r²SCAN gives neutral Sc on the In site (site 2 of 2) in monoclinic In3N7Sc4 in C2/m, no. 12 (28-atom cell, chemical potentials of the pure elements) an E_f of -4.57 eV.
HSE03 predicts that trigonal Cd2HgS2Te (11-20) in P3m1, no. 156 (film thickness 4.3 Å) has a calculated electronic band gap of 2.48 eV.
WC predicts that a neutral N vacancy in trigonal In3NPSb in P3m1, no. 156 (24-atom simulation cell) has a mean density of states in a window of roughly ±0.4 eV centred on EF of 0.282 states/eV per atom.
GGA-PBE gives a neutral Ga vacancy (next to 2 As and 2 P) in monoclinic AsGa2P in C2, no. 5 (36-atom cell, chemical potentials of the pure elements) an E_f of 3.52 eV.
LDA gives I substituting for Te (next to 3 Sb) in GeSb2Te4 in R3m (1 in 16) a calculated HOMO-LUMO gap of 0.000 eV.
r²SCAN gives neutral interstitial N in cubic Al3GaN4 in Pm-3m, no. 221 (32-atom simulation cell) a total magnetization of the cell of 1 μB and a largest on-site spin moment of 0.130 μB.
GGA-PBEsol predicts that trigonal MoN2Ta (11-20) in P3m1, no. 156 (film thickness 4.6 Å) has a surface energy of 1.46 J m⁻².
MACE-MPA-0 (machine-learned potential) predicts that a (111) slab of cubic NiAs2 (nickel diarsenide) in Fm-3m, no. 225 (film thickness 16.7 Å) has a surface energy of 0.34 J m⁻².
r²SCAN+D3(BJ)-ATM predicts that a neutral N vacancy (next to 1 Al, 2 Ga and 1 Sc) in monoclinic Al2GaN4Sc in Pm, no. 6 (32-atom cell, chemical potentials of the pure elements) (remark: doubtful: it includes the strain energy of another functional's geometry) has an E_f of 3.85 eV.
GGA-PBEsol predicts that an Al atom occupying a Sn lattice site in cubic C4Si3Sn in P-43m, no. 215 (1 in every 4 substituted) has a substitution energy of -0.89 eV.
LDA predicts that monoclinic Cd3HgTe4 (010) in Cm, no. 8 (film thickness 11.5 Å) (remark: doubtful: it includes the strain energy of another functional's geometry) has a surface energy of 0.28 J m⁻².
LDA predicts that SnGe2SeTe2 in P3m1 has a V/N of 25.9 Å3/atom.